DFT results

According to r2SCAN+rVV10, an inhibitor layer of 2,2,6,6-tetramethyl-3,5-heptanedione (enol) (bound by Hthd + OH* → C11H19O2* + H2O) on amorphous SiO₂ with 4.1 OH per 100 Å² of surface (1.45 nm² supercell) (remark: this method missed its lab check on layers' densities and losses; one patch of a glass that a learned potential made; the full layer is unfavourable at 200 °C and 100 Pa; the slab has a lower form) has a differential adsorption reaction energy per molecule, 0.7 → 1.4 molecules/nm² (negative = exothermic) of 0.21 eV and a differential adsorption reaction energy per molecule, 1.4 → 2.1 molecules/nm² (negative = exothermic) of 1.49 eV.
According to rev-vdW-DF2, an ordered monolayer of the thiol C12H10S (R-SH → RS* + ½ H2, R = biphenyl-4-yl) on clean Cu(111) single-crystal surface (remark: not checked against measurements; without the metal adatoms that real thiolates bind; a small difference, which magnifies errors) has a ΔE_rxn per additional molecule for a coverage change from 3.64 to 4.55 nm⁻² (exothermic if negative) of -1.3 eV and a ΔE_rxn per additional molecule for a coverage change from 4.55 to 5.21 nm⁻² (exothermic if negative) of 1.5 eV.
According to RPBE//r2SCAN+rVV10, an inhibitor layer of dichlorodimethylsilane (bound by SiMe2Cl2 → SiC2H5Cl2* + ½ H2) on bare Ru(0001) (1.57 nm² cell) (remark: r2SCAN+rVV10 missed its lab check on layers' densities and losses; a molecule has in effect broken) has a differential adsorption reaction energy per molecule, 0.6 → 1.3 molecules/nm² (negative = exothermic) of 0.35 eV and a differential adsorption reaction energy per molecule, 1.3 → 1.9 molecules/nm² (negative = exothermic) of 1.23 eV.
According to BEEF-vdW on rev-vdW-DF2 geometries, an ordered monolayer of the carboxylic acid C12H24O2 (R-COOH → RCOO* + H*, R = undecyl, H* on a surface anion) on adsorbate-free monoclinic HfO₂(001) surface (remark: not checked against measurements; a small difference, which magnifies errors; at one density or more, includes a rearrangement of the surface) has a ΔE_rxn per additional molecule for a coverage change from 2.53 to 3.79 nm⁻² (exothermic if negative) of -1.9 eV.
At the BEEF-vdW on rev-vdW-DF2 geometries level, an ordered monolayer of the thiol C11H22S (R-SH → RS* + ½ H2, R = undec-10-enyl) on clean Mo(110) single-crystal surface (remark: not checked against measurements; a small difference, which magnifies errors) shows a ΔE_rxn per additional molecule for a coverage change from 3.58 to 4.09 nm⁻² (exothermic if negative) of -2.3 eV and a ΔE_rxn per additional molecule for a coverage change from 4.09 to 4.77 nm⁻² (exothermic if negative) of -2.7 eV.
At the RPBE//r2SCAN+rVV10 level, an inhibitor layer of butanal (bound by butanal → C4H7O* + ½ H2) on clean (110) facet of W (1.48 nm² supercell) (remark: r2SCAN+rVV10 missed its lab check on layers' densities and losses) shows a differential adsorption reaction energy per molecule, 4 → 4.7 molecules/nm² (negative = exothermic) of 1.96 eV.
At the optB88-vdW on rev-vdW-DF2 geometries level, an ordered monolayer of the sulfonic acid C6H6O3S (R-SO3H → RSO3* + H*, R = phenyl, H* on a surface anion) on pristine (0001) face of the α polymorph of Al₂O₃ (remark: not checked against measurements; a small difference, which magnifies errors) shows a ΔE_rxn per additional molecule for a coverage change from 2.56 to 3.41 nm⁻² (exothermic if negative) of -3.0 eV.